DFT-r2SCAN gives substitutional Be on the Si site at the C core of the basal 90° Shockley partial dislocation in CSi (P6_3mc) (4H polytype, Burgers vector 1/3⟨1-100⟩, line along ⟨11-20⟩, glide plane (0001), core structure: glide set, with the double-period reconstruction, one defect per 12.3 Å of line) a nearest-neighbor distance of Be at the dislocation core, charge state -1 of 1.70 Å, a Loewdin partial charge of the beryllium atom at the dislocation core, for overall defect charge -1 of 1.49 e, a Hirshfeld-projected atomic moment of beryllium at the dislocation core for defect charge -1 of 0.02 μ_B, a distance of the lowest-energy site from the dislocation core centre, charge state -1 of 0.9 Å and a Voronoi excess volume, before segregation, of its most favourable core site at charge -1 of 5.9 %.